First-principles data

| crystal | symmetry | system | method | result |
|---|---|---|---|---|
| CaSn2ZnSe4 | P4mm | - | rev-vdW-DF2 | electronic DOS in a window of about ±0.2 eV centered on the Fermi energy 0.234 states/eV per atom |
| Li-La-Ag compound LiLaAg2 | P4/mmm, no. 123 | -1.6% [110] uniaxial strain | LDA (VWN) | electronic DOS in a window of about ±0.2 eV centered on the Fermi energy 0.651 states/eV per atom; average v_F 5.171 10⁵ m/s |
| Ta-Ru-Co compound TaRuCo2 | P4/mmm, no. 123 | - | PBE | electronic DOS in a window of about ±0.2 eV centered on the Fermi energy 1.067 states/eV per atom; average v_F 3.147 10⁵ m/s; isotropic shear modulus μ (Hill approximation) 127.4 GPa; polycrystalline Young's modulus (Hill) 327.7 GPa; elastic stiffness c11 365.6 GPa; elastic stiffness c12 231.8 GPa |
| Pt-Cu-Ir compound PtCuIr | F-43m, no. 216 | - | PBE | electronic DOS in a window of about ±0.2 eV centered on the Fermi energy 1.941 states/eV per atom; average v_F 2.285 10⁵ m/s |
| Pt-Cu-Al compound PtCu2Al2 | R3m, no. 160 | - | PBEsol | electronic DOS in a window of about ±0.2 eV centered on the Fermi energy 0.394 states/eV per atom; direction-averaged ω_p 6.235 eV; Drude plasma frequency for light polarized in the basal plane 6.656 eV; c-axis Drude plasma frequency 5.293 eV; ρ_0λ averaged over transport directions 9.640 10⁻¹⁶ Ω m²; resistivity–mean free path product in the basal plane 8.090 10⁻¹⁶ Ω m² |
| tantalum indium sulfide TaInS2 | P63/mmc, no. 194 | - | r2SCAN | electronic DOS in a window of about ±0.2 eV centered on the Fermi energy 0.374 states/eV per atom |
| Ag-Cu-Sn compound Ag5CuSn2 | Pmm2, no. 25 | ε_biax = -1% in the (100) plane | r2SCAN | electronic DOS in a window of about ±0.2 eV centered on the Fermi energy 0.276 states/eV per atom |
| vanadium niobium carbide VNbC2 | P4/mmm, no. 123 | - | PBE+rVV10L | electronic DOS in a window of about ±0.2 eV centered on the Fermi energy 0.533 states/eV per atom; average v_F 4.938 10⁵ m/s |
| Ta-W-Co compound TaWCo6 | P4/mmm, no. 123 | ε_biax = +0.8% in the (001) plane | r2SCAN | electronic DOS in a window of about ±0.2 eV centered on the Fermi energy 0.863 states/eV per atom; elastic strain energy 1.928 meV atom⁻¹; mean in-plane stress (negative in compression) 3.503 GPa |
| calcium zinc antimonide CaZn2Sb2 | I4/mmm, no. 139 | under 4 GPa pressure | PBEsol | electronic DOS in a window of about ±0.2 eV centered on the Fermi energy 0.328 states/eV per atom |
| NaGaSeTe | P63mc, no. 186 | at the lattice parameters of InGaSeTe | optB88-vdW | electronic DOS in a window of about ±0.2 eV centered on the Fermi energy 0.981 states/eV per atom |
| AlB3N2P2 | P3m1, no. 156 | under 1 GPa pressure | PBE+D3(BJ) | electronic DOS in a window of about ±0.2 eV centered on the Fermi energy 0.156 states/eV per atom |
| L12 TiZn3 | Pm-3m | - | WC | electronic DOS in a window of about ±0.2 eV centered on the Fermi energy 0.777 states/eV per atom; average v_F 3.673 10⁵ m/s; isotropic shear modulus μ (Hill approximation) 50.25 GPa; polycrystalline Young's modulus (Hill) 131.9 GPa; elastic stiffness c11 147.4 GPa; elastic stiffness c12 102.2 GPa |
| SnCdTe2 | R-3m | at 3 GPa | r2SCAN+D3(BJ) | electronic DOS in a window of about ±0.2 eV centered on the Fermi energy 0.236 states/eV per atom; average v_F 6.816 10⁵ m/s |
| Nb2CoInS2 | Pm | +3% biaxial strain in the (001) plane, other dimensions held | LDA | electronic DOS in a window of about ±0.2 eV centered on the Fermi energy 0.546 states/eV per atom |
| Ti2CuAl | P4/mmm | -1% biaxial strain in the (001) plane | r2SCAN | electronic DOS in a window of about ±0.2 eV centered on the Fermi energy 0.940 states/eV per atom |